Calculated properties

ALD surface step Cu(CH₃N(CH₃)CH₂C(CH₃)O)* → Cu* + CH₃N(CH₃)CH₂C(CH₃)O* on the Al-terminated θ-CuAl₂(001) slab / harmonic transition-state theory on optB88-vdW//rev-vdW-DF2 (remark: the same calculation in rev-vdW-DF2 missed its lab check on barriers; the surface itself rearranges; the saddle has no imaginary mode on a rigid slab) / log10 of the backward rate constant in s⁻¹ (300 °C, per site at unit coverages) 6.7
gaseous SiMe2(iBu), name: isobutyldimethylsilicon / r2SCAN-D4//ωB97X-D3(BJ) (remark: this method's mean absolute error is over its lab check's limit) / adiabatic electron affinity 0.79 eV
gaseous Ge(OH)3 / ωB97M-V//PBE0-D3(BJ) / ground-state spin multiplicity 2
gas-phase ion-pair formation e⁻ + SeCl(OMe) → SeCl⁻ + OCH3⁺ (rearranged) + e⁻ / B2GP-PLYP-D3(BJ)//ωB97X-D3(BJ) (remark: not checked against measurements) / thermochemical threshold energy at 0 K 7.12 eV
substitutional Mo on one Al site 4.0 Å below the Al-terminated Al₃Ta(110) surface / BEEF-vdW on rescaled rev-vdW-DF2 geometries (remark: the same calculation in rev-vdW-DF2 missed its lab check on pure metals) / substitution energy (Mo taken from solid Mo, Al returned to solid Al) 1.36 eV
amorphous In-Ga-Zn-O (In:Ga:Zn = 2:1:3), Zn atom (bonded to 4 O; to 5 O without the defect; 2.44 Å from the defect) at an O vacancy holding two H (charge +2; as one H on metal and a hydroxyl; the missing O was bonded to 1 In and 2 Zn; nearest metals Zn at 1.9 Å, In at 2.2 Å, Zn at 2.4 Å, In at 3.1 Å and Zn at 3.6 Å) / HSE06 on r2SCAN geometries (remark: such values missed their lab check; a learned potential made the glass) / quadrupole coupling C_Q of ⁶⁷Zn 51.8 MHz
a parallel bilayer of WSe2 in AbA BcB stacking, at -2% biaxial strain, sites lettered from the bottom, anions in capitals / optB86b-vdW (remark: not checked against measurements) / electrostatic potential step (vacuum above minus below) -42.2 mV / interlayer shear mode of rigid layers 14.0 cm-1 / interlayer breathing mode of rigid layers 24.4 cm-1 / splitting of the top two valence bands at K 49 meV / mean electrostatic potential at the upper layer's atoms minus the lower's -39.7 mV
Si in bcc W at the Σ = 3 symmetric tilt boundary, GB plane (112), rotation axis [11̄0], Γ = 1/0.74 atoms/nm² / r²SCAN (remark: this method missed its lab check) / segregation energy from a substitutional site in bulk W (negative if bound) (most stable site) -0.41 eV
Co(CH3CH(CH3)NCHCNCH(CH3)CH3)(iPr-dad) adsorbed on Co/Si-terminated CoSi(100), iPr-dad: 1,4-diisopropyl-1,4-diazabutadiene / r2SCAN+rVV10//rev-vdW-DF2 (remark: the same calculation in rev-vdW-DF2 missed its lab check; the energy of spin polarization is rev-vdW-DF2's; the slab's lower magnetic state isn't used) / formation energy (against Co(s), CH4(g), NH3(g) and H2(g)) 13.91 eV
amorphous SiO2 with 4.1 OH per nm², band of the antisymmetric deformation of CH3 bonded to Si (6 modes per cell) at the reacting site after the step O-H* + SiMe3Cl → O-SiMe3* + HCl, 1.5 nm² cell / r2SCAN+rVV10 (remark: not checked against measurements; one small patch, and a learned potential made the glass; the product may have lower forms) / infrared intensity (per cell, field normal to the surface) 6.4 km/mol
dissociation of adsorbed Al(C₂H₅) into Al* and C₂H₅* on Al/Rh-terminated RhAl(110) / rev-vdW-DF2 / Al-C distance in the transition state (breaking bond) 2.69 Å / magnitude of the transition state's imaginary frequency (rigid slab) 156 cm-1 / net Bader charge on the adsorbate in the transition state 0.39 e / zero-point correction to the forward barrier -0.07 eV
dissociative electron ionisation of an isolated SnH₂Cl₂ molecule giving neutral SnH₂Cl, Cl⁺ and 2 outgoing electrons / r2SCAN-D4//ωB97X-D3(BJ) (remark: not checked against measurements) / thermochemical threshold energy at 0 K 16.87 eV
amorphous InGaZnO4 of low density (5.24 g/cm³), Ga atom (neighbours O at 1.83, 1.84 and 1.89 Å; nearest metal Zn at 2.99 Å; 1.81 Å from the defect) with the most spin in its sphere at an O vacancy (charge +1; the missing O was bonded to 1 In, 2 Ga and 1 Zn; nearest metals Ga at 1.8 Å, Ga at 1.9 Å, In at 2.7 Å, Zn at 2.9 Å and Zn at 3.7 Å) / r²SCAN (remark: not checked against measurements; a learned potential made the glass; this method's Ga and In couplings were 30 to 70% too small in two measured radicals; the isotropic part lacks core polarization; this form is never the stable one in HSE06) / isotropic ⁶⁹Ga hyperfine coupling 1804 MHz / principal ⁶⁹Ga hyperfine value (smallest in size) 1737 MHz / principal ⁶⁹Ga hyperfine value (middle in size) 1738 MHz / principal ⁶⁹Ga hyperfine value (largest in size) 1937 MHz
RuCp2 adsorbed on bare cubic TaN(100), distorted, coverage 0.65 per nm², intact / r2SCAN+rVV10 (remark: the thin slab distorts; the surface is metastable, as it has a lower form) / net Bader charge on the adsorbate -0.02 e / work function change on adsorption -0.53 eV
the reaction SiF3* → SiF2* + F* on Ru/Si-terminated CsCl-type RuSi(110) / rev-vdW-DF2 / Si-F distance in the transition state (breaking bond) 3.03 Å / magnitude of the transition state's imaginary frequency (rigid slab) 18 cm-1 / net Bader charge on the adsorbate in the transition state -0.57 e / zero-point correction to the forward barrier -0.03 eV
HN(CH₃)₂(a) → CH₃NHCH₂(a) + H(a) on the Rh(111) facet / harmonic transition-state theory on rev-vdW-DF2 (remark: this method missed its lab check on barriers) / log10 of the forward rate constant in s⁻¹ (200 °C) 6.5 / log10 of the forward rate constant in s⁻¹ (300 °C) 7.6 / log10 of the forward rate constant in s⁻¹ (400 °C) 8.4 / log10 of the backward rate constant in s⁻¹ (300 °C, per site at unit coverages) 5.6 / log10 of the reaction probability per collision from the gas (300 °C) 0.0
polar Pca2₁ Hf₀.₅Zr₀.₅O₂ containing B on 12.5% of cation sites together with compensating O-site vacancies on 3.12% of O sites, zero stress, one Hf₁₄Zr₁₄B₄O₆₂ special quasirandom structure (SQS) / GGA-PBEsol (remark: not checked against measurements) / Hill bulk modulus 165 GPa / Hill shear modulus 75 GPa
SiHN(C(CH₃)(NCH₃))(CH₃)* → SiN(C(CH₃)(NCH₃))(CH₃)* + H* on the Co(0001) surface / rev-vdW-DF2 (remark: not checked against measurements) / reaction energy (each species adsorbed separately) -0.17 eV
amorphous InGaO_x (In/Ga = 1/5), Ga atom (neighbours O at 1.83, 1.87, 1.87 and 1.88 Å; nearest metal Ga at 3.01 Å; 4.72 Å from the defect) at an O vacancy (charge +1; the missing O was bonded to 1 In and 2 Ga; nearest metals In at 2.0 Å, Ga at 2.0 Å, Ga at 3.1 Å, Ga at 3.1 Å and Ga at 3.5 Å) / LAK on r2SCAN geometries (remark: not checked against measurements; a learned potential made the glass; the isotropic part lacks core polarization; this form is never the stable one in HSE06) / isotropic ⁶⁹Ga hyperfine coupling 135 MHz / principal ⁶⁹Ga hyperfine value (smallest in size) 130 MHz / principal ⁶⁹Ga hyperfine value (middle in size) 131 MHz / principal ⁶⁹Ga hyperfine value (largest in size) 143 MHz
the gas-phase oxidative addition Ru(tmm)(CO)2 + N2H4 → Ru(NH2)2(tmm)(CO)2, tmm: trimethylenemethane / ωB97X-D3(BJ) / Hirshfeld charge on the Ru in the first reactant 0.34 e / N-N distance (reacting bond in the second reactant) 1.42 Å / N-N Mayer bond order (reacting bond in the second reactant) 1.08 / Hirshfeld charge on the N at the reaction site in the second reactant -0.23 e
wurtzite-type GaN with zinc substituted on 16.7% and hafnium on 16.7% of the cation sites, zero stress, one Ga₃₂Zn₈Hf₈N₄₈ special quasirandom structure (SQS) / HSE (remark: the same calculation in r2SCAN+rVV10 missed its lab check) / optical permittivity perpendicular to c 5.48 / optical permittivity along c 5.65
orthorhombic Mo₃CoB₃ (space group Cmcm), r2SCAN-relaxed structure, a < b < c / r2SCAN+SOC / mean Fermi velocity 3.03 ×10⁵ m/s
gas-phase reaction CH3N(CH3)CHCHN(CH3)CH3 → CH3N(CH3)CHCHNCH3 + CH3 / rev-vdW-DF2//PBE0-D3(BJ) / reaction enthalpy at 298 K 230.0 kJ/mol
polar orthorhombic (Pca21) HfO₂ with Y on 12.5% of the cation sites and Ta on 12.5% of the cation sites, zero stress, one Hf₂₄Y₄Ta₄O₆₄ special quasirandom structure (SQS) / r2SCAN+rVV10 (remark: not checked against measurements) / Hill bulk modulus 213 GPa / Hill shear modulus 112 GPa
Al(CH₃)₂F on Al/Ir-terminated IrAl(110) / rev-vdW-DF2 / zero-point energy change on adsorption 0.06 eV / net Bader charge on the adsorbate 0.27 e / work function change on adsorption (one adsorbate per 1.02 nm²) -0.28 eV / highest harmonic wavenumber of the adsorbate 3016 cm-1
amorphous In-Ga-Zn-O (In:Ga:Zn = 1:1:2), O atom (bonded to 2 In and 2 Zn; 3.16 Å from the defect) at interstitial H (charge -1; as H on metal; nearest metals Zn at 1.7 Å, Zn at 1.9 Å, In at 2.2 Å, Zn at 2.7 Å and Ga at 3.5 Å) / r²SCAN (remark: such values missed their lab check; a learned potential made the glass; usually not the lowest form at this charge) / quadrupole coupling C_Q of ¹⁷O 1.94 MHz / field-gradient asymmetry η 0.34
HfF₄ over Ru(0001) partly covered by a (2×2) O adlayer of one-quarter monolayer in hcp threefold hollows, non-dissociative adsorption, θ = 0.99 nm⁻² / r2SCAN+rVV10 (remark: not checked against measurements) / adsorption energy (negative if bound) -1.58 eV
an extra Co atom in amorphous SiOCN with 11% H, charge +2, mean over cells' lowest sites / r²SCAN (remark: this method missed its lab check; the glass is a bond-switching model) / distance from Co to its nearest atom 2.00 Å
m-hafnium oxide, Si_Hf–Fᵢ pair, charge -1, C1 symmetry, atom: the defect's F, with 1 Si and 7 O as neighbours / r²SCAN / on-site force constant (stiffest axis, with all other atoms held) 46.7 eV/Å² / on-site force constant (middle axis, with all other atoms held) 9.46 eV/Å² / on-site force constant (softest axis, with all other atoms held) 9.06 eV/Å²
step in which adsorbed CH₂CHC and adsorbed O react to give adsorbed CHCHC and adsorbed OH on Ir(211) / RPBE//rev-vdW-DF2 (remark: not checked against measurements) / reaction energy (each species adsorbed separately) -0.30 eV
rutile SnO2 (space group P42/mnm), vacancy of O next to a vacancy of Sn, charge -1, spin 1/2, about C1 symmetry, nucleus: Sn with 6 O at 1.93 to 2.13 Å, 2.09 Å from the atom with the most spin / r2SCAN on HSE06 geometries (remark: the isotropic part lacks core polarization) / isotropic ¹¹⁹Sn hyperfine coupling a 179 MHz / axial ¹¹⁹Sn hyperfine coupling b (A∥ = a + 2b) 6.21 MHz
diamond-cubic Ge (space group Fd-3m), Cr on Ge's site, charge -1, 3 unpaired electrons, no free-carrier scattering, 1e20 defects/cm³ / PBEsol (partly with r2SCAN force constants) + T-matrix and Boltzmann transport (remark: the same calculation in r2SCAN missed its lab check on dopants that give free carriers; leaves out scattering by the defect's spin or reorientation; from a small supercell, whose images affect the defect strongly; the host's gap nearly or wholly closes in this functional) / lattice thermal conductivity at 200 K 25.9 W/(m K) / lattice thermal conductivity at 400 K 16.0 W/(m K) / lattice thermal conductivity at 600 K 11.7 W/(m K)